First-principles data

r2SCAN+rVV10 predicts that the reaction Hf(NMe2)4 → Hf(NMe2)3* + NMe2* (Hf(NMe2)4 = tetrakis(dimethylamido)hafnium) at a full inhibitor layer of HCOOH (bound by HCOOH → CHO2* + ½ H2; 7.6 per nm²), less one molecule per cell, on clean Ru(0001) surface (1.57 nm² cell) (remark: the inhibitors move aside, over an unknown barrier) has a d_TS(Hf–N), reacting atoms of 3.07 Å and a d_TS(N–Ru), reacting atoms of 3.14 Å.